{"formula": "V_O + H near the interface of a-SiO2 on a-InGaZnO4 (model 2)", "case": "at a depth of 3.4 Å in amorphous InGaZnO4 from interface 2", "xc": "r2SCAN", "remark": "one site in one model; the passivant doesn't stay bonded at the defect; its depth differs with its charge; this method missed its lab check", "O-H bond length (charge state +3) [Å]": 0.971, "harmonic O-H stretch wavenumber (charge state +3) [cm-1]": 3668, "anharmonic O-H stretch wavenumber (charge state +3) [cm-1]": 3484, "harmonic O-D stretch wavenumber (charge state +3) [cm-1]": 2670, "anharmonic O-D stretch wavenumber (charge state +3) [cm-1]": 2572}
{"formula": "thermal ALD of NiSi2 on Si-terminated NiSi2(111) from NiCp(NO), then SiH4", "case": "doses: 10 Pa for 2 s then 100 Pa for 10 s, with 5 s purges", "xc": "a mean-field microkinetic model on rev-vdW-DF2 (worse than guessing on published processes)", "remark": "this model missed its lab check; growth from the precursor alone may be false; the model has no sink for the precursor's carbon, so any that stays limits growth; saturation is unsure, as dense layers rebuild the surface; no growth of NiSi2, with solid Si3N4 favoured; that may be false, as this functional puts deposition too far uphill", "net Ni growth per cycle (100 °C) [atoms/nm²]": 0.00, "net Si growth per cycle (100 °C) [atoms/nm²]": 0.00}